Calculated properties

## activated complex in the gas-phase abstraction reaction of CoH(PF3)4 with atomic hydrogen that yields Co(PF3)4 and H2, doublet pathway
ωB97X-D3(BJ) results
magnitude of the imaginary frequency: 594 cm-1
Co-H distance (additional bond between the two reactants): 1.50 Å
Co-H Mayer bond order (additional bond between the two reactants): 0.65
total Hirshfeld charge on the first reactant's atoms: 0.04 e
net spin population on the first reactant's atoms: 1.01

## the transition state of the gas-phase protolysis TaF3I2 + HI → TaF2I3 + HF, singlet path
ωB97X-D3(BJ) results
magnitude of the imaginary frequency: 816 cm-1
total Hirshfeld charge on the first reactant's atoms: -0.09 e